DFT results

[HSEsol] monoclinic Cs2BeAs2 (space group #15): E_form = -0.39 eV atom⁻¹
[DFT (r2SCAN)] NeTl2Ca3O4 (space group P-3m1): E_form = -2.13 eV atom⁻¹
[r2SCAN+rVV10] orthorhombic NaGeBr3 (space group #36): E_form = -1.03 eV atom⁻¹
[DFT (r2SCAN)] orthorhombic U3O6F (space group #71): E_form = -3.63 eV atom⁻¹
[DFT-PBE] trigonal V7S8 (space group #164): E_form = -0.93 eV atom⁻¹
[DFT-PBEsol] cubic NaFeH3 (space group #221): E_form = -0.01 eV atom⁻¹
[DFT (r2SCAN)] hexagonal Li7N2F (space group #186): E_form = -0.89 eV atom⁻¹
[r2SCAN+rVV10] cubic Cs2PdF6 (space group #225): E_form = -2.39 eV atom⁻¹
[r2SCAN+rVV10] Na2CaZn3As4 (space group P21/m): E_form = -0.63 eV atom⁻¹
[r2SCAN+D4] 1T-SiTe2 (space group #164): E_form = 0.04 eV atom⁻¹
[r2SCAN+rVV10] Tl2PbO2 (space group Pnma): E_form = -0.80 eV atom⁻¹
[DFT (r2SCAN)] rhombohedral Nb7Cu (space group #166): E_form = 0.09 eV atom⁻¹
[r2SCAN+U+rVV10] Mn7Cl12 (space group P-3m1): E_form = -1.50 eV atom⁻¹
[DFT (r2SCAN)] tetragonal LiSc2Cl6 (space group #136): E_form = -2.28 eV atom⁻¹
[r2SCAN+D3] monoclinic (SBrF2)(BF4) (space group #8): E_form = -2.08 eV atom⁻¹
[r2SCAN+rVV10] rhombohedral Tl3Be2Br11 (space group #155): E_form = -0.80 eV atom⁻¹